First-principles data

Within SevenNet-0 (machine-learned potential), TiMoRh₃Co₃ (space group P-4m2, #115) is found to have a formation energy per atom of -0.26 eV/atom. Co2B (space group I4/mcm) was studied in MS-B86bl, where its formation energy per atom equals -0.25 eV/atom. Within MACE-MPA-0 (machine-learned potential), MnAu₄ (space group I4/m, #87) is found to have a formation energy per atom of -0.08 eV/atom. CaLaRhNi (space group Amm2, #38) was studied in PBEsol, where its formation energy per atom equals -0.37 eV/atom. Within MACE-MPA-0 (machine-learned potential), Mg₄MnSe₂Te₃ (space group Imm2, #44) (remark: not the ground state) is found to have a formation energy per atom of -0.88 eV/atom. Within PET-MAD-S 1.6 (machine-learned potential), Al2Ga4PAs5 (space group Pmm2) is found to have a formation energy per atom of -0.51 eV/atom. Au₃Si (space group Cmmm, #65) was studied in HSE06 (remark: doubtful: it includes the strain energy of another functional's geometry), where its formation energy per atom equals 0.22 eV/atom. LaPdGa₂Al₄ (space group P4/mmm, #123) was studied in r²SCAN, where its formation energy per atom equals -0.67 eV/atom. Within r²SCAN+rVV10, TaWSe3Te (space group P3m1) is found to have a formation energy per atom of -0.59 eV/atom. HfSnSe₄ (space group Cmmm, #65) was studied in r²SCAN, where its formation energy per atom equals -0.81 eV/atom. Sc₄AsSe₃ (space group Cmmm, #65) was studied in r²SCAN+rVV10, where its formation energy per atom equals -1.84 eV/atom. K2RhO2F (space group P-3m1) was studied in HSE06, where its formation energy per atom equals -1.66 eV/atom.